{"compound": "cubic ordered PtIn0.5Ga1.5", "space_group": "Pn-3m", "method": "N12", "excess enthalpy over a mechanical mixture of Fm-3m PtIn2 and Fm-3m PtGa2 [meV per atom]": 50.34}